Simulation summary

double perovskite Ba2DySbO6 by LDA => maximum local spin moment 4.869 μ_B
Pd2Si3 in P6_3/mmc, #194 by r2SCAN (remark: without LO-TO splitting) => maximum zone-center phonon frequency (no LO-TO splitting) 331 cm-1
Ca3Fe2O4Cl2 in I4/mmm, #139, in the unit cell of Sr3Fe2O4Cl2 by PBEsol => magnetic moment 0.6 Bohr magnetons per atom
MgZrN2 in I41/amd by RPA@r²SCAN (remark: doubtful: it includes the strain energy of another functional's geometry) => formation energy per atom -1.5 eV atom⁻¹
TiSn2Pt2S10 in P3m1, #156, in the unit cell of TiSn2Pt2Se10 by HSE06 => computed smallest valence-to-conduction band gap at the same k-point 0.927 eV
SbI3 in P-31m, #162, in the unit cell of RuI3 by rVV10 => elastic constant C33 87.61 GPa, elastic constant C44 28.02 GPa, Poisson's ratio νH in the Hill approximation 0.348
CrMoN2 in Cm, on the lattice of CrNbN2 by PBEsol+DMFT => largest screened d-shell local moment in the paramagnetic phase 2.614 μ_B, maximum equal-time d-shell moment 2.961 μ_B
Zr2Nb2CN in P3m1 by MS1 => cell volume per atom 15 Å^3/atom
γ′-Pt3Al by r2SCAN => lattice constant a 3.891 Å, volumetric mass density 17.26 g/cc, avg. NN distance rNN 2.751 Å, smallest first-neighbour distance of platinum 2.751 Å, distance from platinum to the furthest atom in its first coordination sphere 2.751 Å; vs measured: a = 3.876 Å (Cu3Au type); Pt3Al (phase not stated): density 17.453 g/cm³ (X-ray)
Ag4In3Sn2Sb in P3m1, #156 by LDA (remark: doubtful: it includes the strain energy of another functional's geometry) => formation energy per atom 0.0 eV atom⁻¹
AgZnGaSe3 in Cm by HSEsol => computed band gap 1.0 eV
CuBr2 in C2/m, #12 by GFN1-xTB (tight binding) (remark: doubtful: it relaxed to a cell whose proportions differ from the given one's by over 8%) => density of states within about 0.2 eV of the Fermi energy 1.033 states/eV per atom, mean magnitude of the group velocity on the Fermi surface 1.921 10⁵ m/s
Ti2Ta2Se7Te in Pm, -1% biaxial strain in the (001) plane by rMS-RPBEl => density of states within about 0.4 eV of the Fermi energy 0.423 states/eV per atom
Fe7Pt in Cmmm, #65, (010)-plane biaxial strain: -2% by PBEsol => computed band gap 0.0 eV
Au3InBi in P3m1, #156, (0001)-plane biaxial strain: +3% by LDA => computed band gap 0.0 eV
PdN2F14 in I4/m, +4.5% biaxial strain in the (001) plane by HSE06+D3 => lattice constant a 7.220 Å, c lattice constant 8.788 Å, volumetric mass density 2.903 g/cc, avg. NN distance rNN 1.558 Å, smallest first-neighbour distance of palladium 1.908 Å, distance from palladium to the furthest atom in its first coordination sphere 1.915 Å